Calculated properties

## BeAl [P-6m2], under 6 GPa
DFT-LDA results
density of states within about 0.2 eV of the Fermi level: 0.391 states/eV per atom
mean Fermi velocity: 11.31 10⁵ m/s

## SrZn2N2 [P2/m], -0.8% uniaxial strain along [100]
optB88-vdW results
density of states within about 0.2 eV of the Fermi level: 0.213 states/eV per atom
energy relative to the unstrained cell: 0.290 meV/atom
uniaxial stress, positive in tension: -0.749 GPa

## ordered Hf0.75Zr0.25N [Pm-3m]
GGA-PBEsol results
density of states within about 0.2 eV of the Fermi level: 0.316 states/eV per atom

## PtIrSi [Pm]
GGA-PBEsol results
density of states within about 0.2 eV of the Fermi level: 0.586 states/eV per atom

## ordered Hf0.5Ti0.5Ge [Cmmm], under biaxial strain of +2.25% in the (100) plane
GGA-PBEsol results
density of states within about 0.2 eV of the Fermi level: 0.503 states/eV per atom
energy relative to the unstrained cell: 8.577 meV/atom
mean in-plane stress, positive in tension: 3.582 GPa

## Hf2Nb3C2N3 [R3m], at 6 GPa
TPSS results
density of states within about 0.2 eV of the Fermi level: 0.306 states/eV per atom

## CoZn [P-6m2], +2.25% biaxial strain in the (0001) plane
GGA-PBE results
density of states within about 0.2 eV of the Fermi level: 1.162 states/eV per atom
mean Fermi velocity: 2.499 10⁵ m/s
spin polarisation near the Fermi level: -68.55 %
largest spin moment on one atom: 1.432 μB
mean in-plane stress, positive in tension: 5.572 GPa

## Sr2PdZnSi6 [Cm], at 20 GPa
GGA-PBEsol results
density of states within about 0.2 eV of the Fermi level: 0.218 states/eV per atom